With optB88-vdW//rev-vdW-DF2, we obtain for the reaction CH3C(CH2)OH* → CH3C(CH)OH* + H* on Ir(100) (remark: not checked against measurements) a reaction energy at infinite separation of the adsorbed species of -0.24 eV.

With rev-vdW-DF2//r²SCAN+rVV10, we obtain for the etch step *ZnF + HCl(g) → *ZnF-Cl + H (on 1 F), where Cl is shared with Zn (HCl splitting its H-Cl bond) on fluorinated w-ZnO(0001) bearing 5.6 bridging F per nm² (at a site with one Zn that starts bonded to O at 1.93, O at 1.93, O at 1.94 and F at 2.07 Å, 1.08 nm² cell) (remark: not checked against measurements; the polar slab has an unscreened field) a reaction energy from separated reactants to product of -1.03 eV.

Calculations on the reaction Si-C + H2 → Si-H + H-C of one molecule with one Si-C bond in Si46N32C26H28 model of a-SiCN:H at 21 at% H (at one 1.9 Å bond picked for a low product, with the attacked Si bonded to 2 N and 2 C, and the leaving C to 3 Si at angles of 110° and 117° to the bond) with rev-vdW-DF2 on r²SCAN+rVV10 geometries (remark: the same calculation in r2SCAN+rVV10 missed its lab check on reaction energies; the glass is a bond-switching model; other bonds change too; this glass's gap and easiest reactions may be those of defects) yield a ΔrE relative to the infinitely separated molecule and glass, negative if exoergic of -1.28 eV.

Calculations on the reaction AlH(CH3)2* + RuCl2(CO)3* → AlH(CH3)2Cl* + RuCl(CO)3* on Al/Ru-terminated RuAl(110) with RPBE//rev-vdW-DF2 (remark: this method puts whole depositions too far uphill) yield a reaction energy at infinite separation of the adsorbed species of 0.08 eV.

Calculations on the reaction In-O-H* + SiH3(NiPr2) → In-O-SiH3* + HNiPr2 (next cycle's ligand exchange; following O-H* + InMe3 → O-InMe2* + CH4 and then O-InMe2* + H2O → O-InMe(OH)* + CH4 and then O-InMe(OH)* + H2O → O-In(OH)2* + CH4; the grafted In is bonded to one O and one OH of the surface) on α-cristobalite SiO2(101) surface with 4.9 single silanol groups/nm² (1.63 nm² cell) with RPBE//r²SCAN+rVV10 (remark: not checked against measurements; other bonds change too; the starting surface has a lower form) yield a reaction energy from separated reactants to separated products of -0.69 eV, a reaction energy ΔEr before product desorption, referenced to the separated reactants of -0.64 eV and an energy of desorption of the volatile reaction product of -0.05 eV.

Calculations on CH3OH* → CH3* + OH* on the Ru(0001) surface with 1.3 PhEt nm⁻² preadsorbed (1.59 nm² cell, PhEt: ethylbenzene) with RPBE//rev-vdW-DF2 (remark: not checked against measurements) yield a reaction energy at infinite separation of the adsorbed species of -0.47 eV.

Calculations on the splitting of surface-bound MoOBr into surface-bound MoBr and one oxygen adatom on the molybdenum/silicon-terminated (110) face of tetragonal MoSi2 with optB88-vdW//rev-vdW-DF2 (remark: this method puts whole depositions too far uphill) yield a reaction energy at infinite separation of the adsorbed species of 0.73 eV.

Calculations on the reaction Si-N + H2S → Si-SH + H-N of one molecule with one Si-N bond in amorphous Si40O40N18C10H14 cell representing SiOCN with 11 at.% H (at one 1.75 Å bond picked for a low product, with the attacked Si bonded to 2 O and 2 N, and the leaving N to 3 Si at angles of 125° and 126° to the bond) with r²SCAN on r²SCAN+rVV10 geometries (remark: the same calculation in r2SCAN+rVV10 missed its lab check on reaction energies; the glass is a bond-switching model) yield a ΔrE relative to the infinitely separated molecule and glass, negative if exoergic of -0.40 eV.

With optB88-vdW//rev-vdW-DF2, we obtain for the Cl-transfer step from adsorbed SiCl3CH3 to the Co(0001) surface, SiCl3CH3* → SiCl2CH3* + Cl* (remark: not checked against measurements) a reaction energy at infinite separation of the adsorbed species of -1.41 eV.

Calculations on the etch step *GeF + HCl(g) → *GeF-Cl + H (on 1 O) (HCl splitting its H-Cl bond) on fluorinated rutile GeO2(110), with 5.6 terminal F and 5.6 bridging F per nm² (1.07 nm² cell) with RPBE//r²SCAN+rVV10 (remark: not checked against measurements; other bonds change too; sensitive to the slab's thickness) yield a reaction energy from separated reactants to product of 1.53 eV.

With r²SCAN+rVV10//rev-vdW-DF2, we obtain for loss of the CH3NC(CH3)NCH2 ligand from Cu(CH3NC(CH3)NCH2)* to the Cu(111) surface, leaving Cu* (remark: this method puts whole depositions too far uphill) a reaction energy at infinite separation of the adsorbed species of 0.14 eV.

Calculations on the H-transfer step from adsorbed CH2CHCH to the Pt(111) surface, CH2CHCH* → CHCHCH* + H* with r²SCAN+rVV10//rev-vdW-DF2 (remark: not checked against measurements) yield a reaction energy at infinite separation of the adsorbed species of -0.01 eV.

Calculations on the ligand transfer F* + Zn(acac)2 → acac* + ZnF(acac), which hands acac to a top Li atom (originally bonded to 5 F) on LiF surface with (100) orientation (1.18 nm² cell) with r²SCAN+rVV10 (remark: not checked against measurements; the ligand ends on another atom) yield a reaction energy from the separated reactants to the separated products of 1.59 eV.

With rev-vdW-DF2//r²SCAN+rVV10, we obtain for the etch step *NiCl + *Cl → NiCl2(g) (the Ni is an adatom, and takes Cl from the terrace) on Ni(111) with 1.2 Cl per nm² on its terrace (0.83 nm² cell) (remark: not checked against measurements; the open-shell product is less sure) a ΔEr for forming the separated products of 2.96 eV and an energy to desorb the gaseous product of 3.11 eV.

Calculations on the reaction AlCpCl2* → AlCl2* + (Cp)* on Al/Cu-terminated η2-CuAl(001) (axes b < c < a) with optB88-vdW//rev-vdW-DF2 (remark: this method puts whole depositions too far uphill) yield a reaction energy at infinite separation of the adsorbed species of 0.11 eV.

Calculations on the reaction Ta((CH3)3CN)(N(CH3)2)2N* + H* → Ta((CH3)3CN)(N(CH3)2)N* + HN(CH3)2* on N-terminated ε-TaN(10-11) with RPBE//rev-vdW-DF2 (remark: this method puts whole depositions too far uphill) yield a reaction energy at infinite separation of the adsorbed species of 0.04 eV.